Simulation summary

| Crystal | Space group | Case | Functional | Remark | Result |
|---|---|---|---|---|---|
| InGaZnO₄ | #10 | missing Ga atom (V_Ga), Ga and Zn ordered in rows, charge 0, spin 1/2, about C1 symmetry | PBEsol on HSE06 geometries | the state is in doubt | N↑ − N↓ summed over all Ga atoms 0.00 electrons; N↑ − N↓ summed over all In atoms 0.01 electrons; N↑ − N↓ summed over all O atoms 0.96 electrons; N↑ − N↓ summed over all Zn atoms 0.03 electrons |
| wurtzite GaN | P63mc | Ga on N's site, charge +3, spin 1/2, about Cs symmetry | r2SCAN on HSE06 geometries | this charge is never the stable one | N↑ − N↓ summed over all Ga atoms 0.62 electrons; N↑ − N↓ summed over all N atoms 0.37 electrons |